Simulation summary

Q: What does r²SCAN+rVV10 give for Zr(NMe2)4 adsorbed on bare Ru(0001) (molecular adsorption, coverage 0.99 nm⁻²)?
A: The net Bader charge on the adsorbate is -0.02 e and the work function change on adsorption is -1.92 eV.

Task: estimate the LDA + Kubo-Greenwood on PBEsol geometries result for H randomly substituted for N in ditungsten nitride (W2N) [I41/amd, tetragonal] (19% of N sites, equivalent to 6.2 per 100 total lattice sites, no thermal vibrations, isotropic average) (remark: not checked against measurements).
Answer: residual resistivity 54.1 μΩ cm and residual resistivity per defect concentration 8.7 μΩ cm per % of sites

Task: estimate the CCSD(T)//PBE0-D3(BJ) result for the gas-phase reaction Nb(CH3)3Cl2 → Nb(CH2)(CH3)Cl2 + CH4 (remark: not checked against measurements).
Answer: reaction enthalpy at 298 K 21.1 kJ/mol

Task: estimate the transition-state theory with Eckart tunneling on PBE0-D3(BJ)//ωB97X-D3(BJ) result for the gas-phase oxidative addition Ru(CH2CHCH2)2 + SiH2Cl2 → RuH(CH2CHCH2)2(SiHCl2) (remark: the same calculation in ωB97M-V missed its lab check on rates; in ωB97M-V at 300 °C it's limited by collisions, so only an upper bound; overstated, as the saddle lies below the reactants; may be far slower at low pressure).
Answer: log10 of the rate constant in cm³ molecule⁻¹ s⁻¹ (100 °C, high-pressure limit) -9.6, log10 of the rate constant in cm³ molecule⁻¹ s⁻¹ (200 °C, high-pressure limit) -9.5, log10 of the rate constant in cm³ molecule⁻¹ s⁻¹ (300 °C, high-pressure limit) -9.5 and log10 of the rate constant in cm³ molecule⁻¹ s⁻¹ (400 °C, high-pressure limit) -9.4

Task: estimate the RPBE//r²SCAN+rVV10 result for the reaction SiH2CH3* + H* → SiH2* + CH4(g) (elimination from an adsorbed fragment; the group's CH3 leaves with the other site's H) at neighbouring atoms of two dimers in one row (Ge-SiH2CH3 and Ge-H) on otherwise H-covered Si(001) with a (2×1) reconstruction (2.36 nm² supercell) (remark: not checked against measurements).
Answer: activation barrier 2.57 eV

Task: estimate the HSE06 (partly with r²SCAN force constants) + T-matrix and Boltzmann transport result for C replacing O in alpha-aluminum(III) oxide [R-3c, rhombohedral] (charge state +4, off-site C (interstitial–vacancy-like), free-carrier scattering neglected, defect concentration 1×10²⁰ cm⁻³) (remark: the same calculation in r2SCAN missed its lab check on dopants that give free carriers; the defect's scattering is probably a little low).
Answer: mean phonon-defect scattering rate (2 THz) 3.4 ns⁻¹, mean phonon-defect scattering rate (3 THz) 23 ns⁻¹, mean phonon-defect scattering rate (4 THz) 120 ns⁻¹, mean phonon-defect scattering rate (6 THz) 370 ns⁻¹, mean phonon-defect scattering rate (8 THz) 320 ns⁻¹ and mean phonon-defect scattering rate (12 THz) 300 ns⁻¹

Q: What does RPBE on rescaled r²SCAN geometries give for an unsupported nanowire of diameter 1.71 nm with its axis along [110], made of molybdenum (Mo) [Im-3m, cubic] (65-atom repeat unit) (remark: not checked against measurements)?
A: The excess energy over the bulk crystal (0 K) is 0.660 eV/atom and the excess energy per nominal surface area (0 K) is 2.84 J/m².

Task: estimate the r²SCAN+rVV10 result for WF6 on clean Pd(111) (molecular adsorption, coverage 0.95 nm⁻²).
Answer: shortest bond from adsorbate F to surface Pd 2.61 Å and largest change in W-F bond length on adsorption 0.024 Å

Q: What does PBE0-D3(BJ)/SMD//B3LYP-D4 with no outer waters and a literature proton hydration energy give for the formation of the [Ni(SO4)(OH)(H2O)4]⁻ anion by H⁺ release from aqueous [Ni(SO4)(H2O)5] (ligand, in any protonation state: sulfate) (remark: the same calculation in ωB97M-V/SMD missed its lab check; the method's mean absolute error on like measurements is 4.1 log units)?
A: The pKa at 25 °C is 15.0.

Q: What does rev-vdW-DF2 give for C2H4* dissociation to 2 CH2* on the Si termination of Mo5Si3(110) (remark: this method missed its lab check)?
A: The activation barrier from the adsorbed reactant is 1.42 eV and the energy of the transition state relative to the gas-phase reactant is -0.03 eV.

Q: What does harmonic transition-state theory on rev-vdW-DF2 give for H atom transfer from adsorbed AlH2F to the Al-terminated Al3Ti(110) surface, leaving AlHF* (remark: this method missed its lab check on barriers)?
A: The log10 of the forward rate constant in s⁻¹ (200 °C) is 9.7, the log10 of the forward rate constant in s⁻¹ (300 °C) is 10.4, the log10 of the forward rate constant in s⁻¹ (400 °C) is 10.9, the log10 of the backward rate constant in s⁻¹ (300 °C, per site at unit coverages) is 10.3 and the log10 of the reaction probability per collision from the gas (300 °C) is 0.0.

Q: What does r²SCAN+rVV10 give for a surface O atom (bonded to Si, and to Mo of the adsorbate; 0.2 Å below the adsorbate-free surface's top heavy atom) beside reacted MoOCl4 (inserted into a surface Si-O bond) on amorphous SiO2 after drying, with 1.4 free OH/nm² and exposed, strained Si centers (surface coverage 0.69 nm⁻²) (remark: one small patch, and a learned potential made the glass; the surface is metastable, as it has a lower form; other products may be lower)?
A: The bond length O-Si is 1.65 Å and the bond length O-Mo (to the adsorbate) is 1.85 Å.

Q: What does ωB97M-V/SMD//B3LYP-D4 with no outer waters give for [Co(H3SiO4)(OH)(H2O)4] dissolved in water (octahedral, quartet, ligand bound by 1 O, protonated at O ×3; ligand, in any protonation state: silicate)?
A: The Wiberg bond order from Co to the ligand's O is 0.23, the Wiberg bond order from Co to hydroxide is 0.27 and the Wiberg bond order from Co to water is 0.13.

Task: estimate the r²SCAN with semicore states result for an O atom (bonded to 3 Ga at 1.80 to 1.88 Å) in am-Ga2O3 (pristine, quenched model 1) (remark: such values missed their lab check; a learned potential made the glass).
Answer: quadrupole coupling C_Q of ¹⁷O 5.40 MHz

Task: estimate the r²SCAN + harmonic transition-state theory result for H migration by the interstitial mechanism in IrO2 [P42/mnm] (no tunneling, in the fastest direction, along [001]) (remark: not checked against measurements).
Answer: log10 of the diffusivity in m²/s (100 °C) -17.0, log10 of the diffusivity in m²/s (400 °C) -12.1, log10 of the diffusivity in m²/s (800 °C) -9.8, activation energy of diffusion (Arrhenius slope at 400 °C) 0.83 eV and log10 of the diffusion prefactor D0 in m²/s (400 °C) -5.9

Task: estimate the B3LYP-D4/C-PCM with no outer waters result for [Ce(C2O4)(OH)(H2O)4] dissolved in water (distorted capped trigonal prismatic, doublet, ligand bound by 2 carboxyl O; ligand, in any protonation state: oxalate) (remark: a structure keeps a stray imaginary mode).
Answer: highest harmonic wavenumber 3842 cm-1

Q: What does transition-state theory on optB88-vdW//r²SCAN+rVV10 give for the reaction Hf(MeCp)2Me2 → Hf(MeCp)Me2* + MeCp* (Hf(MeCp)2Me2 = dimethylbis(methylcyclopentadienyl)hafnium) on bare W(110) (1.13 nm² cell, gas at 10 Pa) (remark: r2SCAN+rVV10 missed its lab check on sticking probabilities; a higher saddle may lie on the way; crowded by its periodic images; no saddle was found; other bonds change too; the adsorbed molecule has a nearly broken bond; the product can fall back, so it assumes a further step that takes 1 s; with estimated vibrations)?
A: The log10 of the net rate per site in s⁻¹, ignoring competing reactions (150 °C) is -3.4, the log10 of the net rate per site in s⁻¹, ignoring competing reactions (250 °C) is -2.7, the log10 of the net rate per site in s⁻¹, ignoring competing reactions (350 °C) is -2.2 and the log10 of the net rate per site in s⁻¹, ignoring competing reactions (450 °C) is -3.4.

Task: estimate the HSE06 + Boltzmann transport with a constant mean free path result for Rh6Sn4B [P63/mmc, hexagonal] (r2SCAN-relaxed structure) (remark: the same calculation in r2SCAN missed its lab check; so anisotropic that a polycrystal's value can lie far from the mean).
Answer: apparent carrier density from the size of the mean Hall coefficient at 295 K 1.05 ×10²² cm⁻³ and Hall mobility at 295 K per nm of mean free path 1.70 cm²/(V s)

Task: estimate the r²SCAN+rVV10 result for interstitial Si in GeAsSe [Pnna, orthorhombic].
Answer: Bader charge of the Si atom (defect charge +4) 1.93 e, Bader charge of the Si atom (defect charge +2) 0.80 e and Bader charge of the Si atom (defect charge +1) 0.92 e

Q: What does DFT (r2SCAN) give for interstitial W in cubic strontium titanium trioxide (remark: this charge state isn't settled)?
A: The Bader charge of the W atom (defect charge +1) is 1.31 e.

Task: estimate the ωB97M-V//ωB97X-D3(BJ) result for the Cl-loss channel forming SiH2Cl⁻ in DEA to gaseous SiH2Cl2 (remark: not checked against measurements).
Answer: thermochemical threshold energy at 0 K 2.85 eV

Q: What does B2GP-PLYP-D3(BJ)//ωB97X-D3(BJ) give for dissociative electron ionisation of an isolated MoCl4(NH2) molecule giving neutral MoCl3(NH2), Cl⁺ and 2 outgoing electrons (remark: not checked against measurements)?
A: The thermochemical threshold energy at 0 K is 15.52 eV.

Task: estimate the hybrid DFT (HSE06) result for interstitial K in CuAu-ordered GaAlAs2 [P-4m2] (an ordered alloy) (remark: the carriers may be the host's own; a lower state may be missing; a further charge may be stable; this method missed its lab check).
Answer: only stable charge 1 e

Task: estimate the PBEsol on rescaled r²SCAN geometries result for interstitial O in tantalum(III) nitride (TaN) [P-62m, hexagonal] (O incorporated from H2O with loss of H2, at its preferred site coordinated to 4 Ta and 6 N) (remark: not checked against measurements).
Answer: solution energy (without zero-point energy) 0.43 eV and solution energy (with zero-point energy from r2SCAN) 0.26 eV

Task: estimate the PBE0-D3(BJ)//ωB97X-D3(BJ) result for the gas-phase abstraction Ru(EtCp)2 + H → Ru(cyclo[C(CH2CH2)CHCHCHCH])(EtCp) + H2 (remark: the same calculation in ωB97M-V missed its lab check on transition metals' reaction enthalpies).
Answer: reaction enthalpy at 298 K -8.0 kJ/mol

Q: What does LAK on r²SCAN geometries give for an O atom (bonded to 3 Ga at 1.87 to 1.89 Å) in amorphous Ga-Zn mixed oxide with a molar Ga-to-Zn ratio of 5:1 (pristine, quenched model 1) (remark: such values missed their lab check; a learned potential made the glass)?
A: The quadrupole coupling C_Q of ¹⁷O is 6.00 MHz.

Q: What does LAK on r²SCAN geometries give for a Ga atom (bonded to 4 O at 1.81 to 1.89 Å) in a-InGaZnO4 (low density, 5.24 g/cc) (pristine, quenched model 6) (remark: such values missed their lab check; a learned potential made the glass)?
A: The quadrupole coupling C_Q of ⁷¹Ga is 13.7 MHz.

Task: estimate the DFT (PBEsol) result for a W vacancy in a stack of orthorhombic Hf0.5Zr0.5O2 between W(001) electrodes (in the electrode's outer plane at interface 1, at a site bonded to 2 Hf + 8 W, 7.5×10¹³ per cm²) (remark: one site in one model; the defect moves or rebonds away from this site; not checked against measurements).
Answer: formation energy at the electrode's Fermi level (against bcc W) 0.75 eV

Task: estimate the DFT (r2SCAN) result for V_O in a-In-Ga-Zn-O (In:Ga:Zn = 4:2:3) (sample #4 (168 atoms), Fermi level at the CBM, relative to ½O2) (remark: a learned potential made the glass; not checked against measurements).
Answer: lowest formation energy plus long-range migration barrier (charge +2) 3.02 eV

Q: What does r²SCAN+rVV10 give for one Au atom on defect-free freestanding single-layer InSe (remark: not checked against measurements; may not be converged; a trap on the path costs more to leave)?
A: The barrier to pass through the sheet from where it lands is 0.36 eV.

Q: What does PBEsol ΔSCF on r²SCAN+rVV10 geometries give for an O atom (bonded to C, and to Hf of the surface) of intact adsorbed tBuCOOH on hydroxylated (-111) surface of monoclinic HfO2 with 2.3 terminal and 2.3 bridging OH groups per nm² (surface coverage 0.76 nm⁻²) (remark: its lab check passed, but had no case like this; at best metastable, as a reacted form is lower)?
A: The core-level O 1s binding energy (from the vacuum level of the adsorbate-free surface, calibrated to one measured line) is 537.30 eV and the core-level O 1s binding-energy shift (relative to the substrate's own line) is 1.95 eV.

Q: What does transition-state theory on optB88-vdW//r²SCAN+rVV10 give for the reaction RuO4 → RuO3* + O* at a full inhibitor layer of butylphosphonic acid (bound by BuPO3H2 → PC4H10O3* + ½ H2; 5.6 per nm²), less one molecule per cell, on pristine TiN(100) (1.78 nm² surface unit cell, gas-phase pressure of 10 Pa) (remark: not checked against measurements; a surface atom is drawn up, over an unknown barrier; from a constrained structure, not a true saddle; its electronic state is in doubt; the adsorbed precursor is ionized, so this holds only at about one per cell; with estimated vibrations)?
A: The log10 of the net rate per site in s⁻¹, ignoring competing reactions (150 °C) is 4.3, the log10 of the net rate per site in s⁻¹, ignoring competing reactions (250 °C) is 4.3 and the log10 of the net rate per site in s⁻¹, ignoring competing reactions (350 °C) is 4.2.